First-principles data

[DFT (r2SCAN)] Zr2IrPt3Si4 [P-4m2]: Fermi-level DOS projected onto Zr 4d orbitals (per eV per Zr atom) = 0.32, Fermi-level DOS projected onto Ir 5d orbitals (per eV per Ir atom) = 0.11, Fermi-level DOS projected onto Pt 5d orbitals (per eV per Pt atom) = 0.060, Fermi-level DOS projected onto Si 3p orbitals (per eV per Si atom) = 0.097